{"formula": "Si(100) 2×1 with both atoms of every dimer bearing one F", "case": "etch step F(g) → F (on the site's own Sn), with the surface's Si-Si parted, and Si-F formed, and Sn-F parted (the first reaction of F• near the Sn-Si back bond of (*Si)SnF3; once the site has reacted with 2 F2; Sn in place of the reacting Si atom), A = 1.18 nm² per surface cell", "xc": "r²SCAN+rVV10", "equilibrium length of the newly formed Sn-F bond in the optimized product structure [Å]": 1.89}
{"formula": "monoclinic ZrO2", "sg": "P21/c", "case": "Os on Zr's site, charge -1, spin 1/2, about C1 symmetry, nucleus: O with 3 Zr at 2.14 to 2.29 Å and 1 Os at 2.21 Å, 2.21 Å from the atom with the most spin", "xc": "PBEsol on HSE06 geometries", "¹⁷O Fermi contact term [MHz]": -4.76, "uniaxial hyperfine constant b of the oxygen-17 nucleus (A∥ = a + 2b) [MHz]": -2.61, "nuclear quadrupole coupling constant of ¹⁷O [MHz]": -2.61, "atomic spin population (Voronoi partitioning) [electrons]": 0.020}
{"formula": "Pd2Si", "sg": "P-62m", "case": "dissolved Mn, rich limits set by the pure elements or spontaneous vacancies, ignoring other compounds", "xc": "r2SCAN meta-GGA", "remark": "not checked against measurements", "Q_int (equilibrium, Pd-rich, from the most stable site) [eV]": 4.40, "Q_int (equilibrium, Si-rich, from the most stable site) [eV]": 3.78}
{"formula": "Si–N bond-breaking reaction between H₂F₃⁻ and a cluster mimicking silicon nitride (Si(NHSiH₃)(NH₂)₂-NHSiH₃) under aqueous conditions", "case": "microsolvated by 3 extra waters, 1 mol/L etchant, associative route", "xc": "ωB97M-V/SMD//B3LYP-D4", "remark": "this method missed its lab check; probably overstates the barrier, as another protonated group would leave first; ωB97M-V's Si-N barriers are far below those from measured etch rates", "electronic part (gas phase) of the Gibbs activation barrier at 25 °C [kJ/mol]": 65.1, "solvation contribution to the Gibbs free energy of activation (implicit solvent, 25 °C) [kJ/mol]": -29.1, "ΔZPVE term in ΔG‡ (25 °C) [kJ/mol]": 3.4, "thermal enthalpy term in the activation free energy at 25 °C [kJ/mol]": -2.7, "activation entropy term −TΔS‡ at 25 °C [kJ/mol]": 5.3}
{"formula": "amorphous sp²-bonded BN", "case": "reaction B-N + HCl → B-Cl + H-N of one molecule with one B-N bond, at one 1.45 Å bond picked for a low transition state, with the attacked B bonded to 3 N, and the leaving N to 3 B at angles of 112° and 115° to the bond", "xc": "PBE0-D3(BJ) on r²SCAN+rVV10 geometries", "remark": "the glass is a bond-switching model; the molecule falls apart with next to no barrier; the attacked bond doesn't fully break", "theoretical Γ-point electronic gap of the cell in the reaction's final state [eV]": 4.03}
{"formula": "GaN (gallium nitride)", "sg": "P6₃mc, no. 186", "case": "lithium on the gallium sublattice at a threading edge dislocation with b = 1/3⟨11-20⟩, Burgers vector 1/3⟨11-20⟩, line along [0001], glide plane (1-100), core structure: 8 ring, one defect per 10.4 Å of line", "xc": "HSE06 on r²SCAN geometries", "remark": "not checked against measurements", "charge transition level ε(-1/-2) in the bulk, relative to the VBM [eV]": 1.19}
{"formula": "Cl diffusion along the coincidence interface of Mo(110) with Ta-terminated WC-type TaN(0001)", "case": "matched at 15:14 surface cells, rotated by 0.4°, TaN strained by 1.4% and -0.7%", "xc": "r2SCAN meta-GGA", "remark": "this method missed its lab check; an idealized interface", "chlorine interstitial or interstitialcy migration barrier in the [1̄11] direction [eV]": 2.46, "chlorine interstitial or interstitialcy migration barrier in the [11̄2] direction [eV]": 2.38}
{"formula": "rutile titanium dioxide", "case": "F atom occupying an O lattice site next to a F atom occupying an O lattice site, charge 0, spin 1, about C2 symmetry, nucleus: O with 3 Ti at 1.87 to 2.02 Å, 2.02 Å from the atom with the most spin, mean of 2 alike", "xc": "r²SCAN on HSE06 geometries", "remark": "the sign means little, as η is near 1", "nuclear quadrupole coupling constant of ¹⁷O [MHz]": 1.15}
{"formula": "a-SiC:H (42 at.% H, Si₄₀C₄₄H₆₀)", "case": "reaction Si-CH3 + CH3OH → Si-OCH3 + CH4 of one molecule with one Si-CH3 bond, low-product bond of 1.89 Å, the attacked Si in 4-fold C coordination, the leaving C linked to 3 H and 1 Si at 104°, 109° and 122° to the bond", "xc": "r²SCAN+rVV10", "remark": "this method missed its lab check on reaction energies; the glass is a bond-switching model", "energy change on reaction (starting from the free gas and the empty glass, by-product lost to the gas phase, negative if energetically favoured) [eV]": -1.48}
{"formula": "2H-WS₂ (space group P63/mmc) with I replacing 2.08% of the S atoms (7.7×10²⁰ cm⁻³)", "case": "layered bulk, neutral dopants in a periodic supercell, undoped r2SCAN+rVV10 lattice parameters, without SOC", "xc": "LAK on r²SCAN+rVV10 geometries", "remark": "not checked against measurements; its carriers are neither clearly free nor bound", "doping-induced shift of the lowest sublevel of the split conduction band edge (majority spin) [eV]": -0.283, "spectral weight of the lowest majority-spin level of the split conduction band minimum [%]": 28, "dopant-induced energy shift of the second-lowest level arising from conduction-band-edge splitting in the majority-spin channel [eV]": -0.055, "SW of the second-lowest conduction-band-edge sublevel, majority spin [%]": 35, "majority-spin doping-induced shift of the third-lowest split conduction band edge level [eV]": 0.005, "w3 of the split conduction band minimum (majority spin) [%]": 27}
{"formula": "surface reaction MoOCl₄(ad) → MoCl₄(ad) + O(ad) on the Si termination of tetragonal MoSi₂(112) in the presence of preadsorbed Si (16.9 atoms per nm²)", "case": "lateral cell area: 1.24 nm²", "xc": "harmonic transition-state theory on r²SCAN+rVV10//rev-vdW-DF2", "remark": "the same calculation in rev-vdW-DF2 missed its lab check on clean surfaces' barriers; the layer has a lower arrangement that the search missed; the surface itself rearranges; counts from the reactant's rearranged layer; only an estimate, as no saddle converged", "log10 of the reactive sticking probability at 300 °C": 0.0}
{"formula": "CH₄ on H-terminated Ge(111), all top-layer Ge dangling bonds capped by H", "case": "molecular adsorption, coverage 0.80 nm⁻²", "xc": "rev-vdW-DF2//r²SCAN+rVV10", "remark": "not checked against measurements", "adsorption energy, defined as E(adsorbate/surface) − E(surface) − E(free adsorbate) [eV]": -0.09}